Simulation summary

[r²SCAN shifted to the HSE06 gap] rhombohedral GaInO3 [R-3, No. 148]: refractive index at long wavelengths = 1.98, electronic permittivity = 3.92, refractive index at 589 nm = 2.02, birefringence at long wavelengths = 0.025, birefringence at 589 nm = 0.024, Abbe number = 30
[r2SCAN meta-GGA] monoclinic Mo6Nb2W3 [C2/m, No. 12]: states at the Fermi level per eV per atom of its element (Nb 4d) = 0.41, states at the Fermi level per eV per atom of its element (W 5d) = 0.37, states at the Fermi level per eV per atom of its element (Mo 4d) = 0.41
[r2SCAN meta-GGA] tetragonal Mg8Pd [I4/mmm, No. 139]: width of hyperbolic range = 0.00 eV, mean interband ε2 from 800 to 2500 nm = 54
[r²SCAN+rVV10] tetragonal La5OSeSn2 [P4/mmm, No. 123]: interband ε2 (0.5 eV) = 34, interband ε2 (0.75 eV) = 22, interband ε2 (1 eV) = 17, interband ε2 (1.25 eV) = 15, interband ε2 (1.5 eV) = 13, interband ε2 (2 eV) = 11
[r²SCAN shifted to the HSE06 gap+SOC] orthorhombic GaPbS3Tl [Cmcm, No. 63]: refractive index at long wavelengths = 2.89, electronic permittivity = 8.37, refractive index at 589 nm = 3.40, birefringence at long wavelengths = 0.149, birefringence at 589 nm = 0.148, onset of direct absorption at 1 per μm = 1.66 eV
[r2SCAN meta-GGA] CaAgAl3 [I4mm]: field gradient Vzz (Ca) = 1.61 ×10²¹ V/m², field gradient's asymmetry (Ca) = 0.00, quadrupole coupling size (Ca) = 1.59 MHz, highest NQR line (Ca) = 0.341 MHz, field gradient Vzz (Ag) = -7.44 ×10²¹ V/m², field gradient's asymmetry (Ag) = 0.00
[r²SCAN+U] NaFe3Al6Si6O21(BO3)3F [R3m]: mean Bader basin volume (F) = 13.8 Å³
[r²SCAN+rVV10 shifted to the HSE06 gap] Bi2GeSe4 [R-3m]: calculated onset above band gap = 0.43 eV, onset of direct absorption at 10 per μm = 1.67 eV, direct absorption at 589 nm = 40 per μm, efficiency of an ideal solar cell 0.5 μm thick by direct absorption = 21.0 %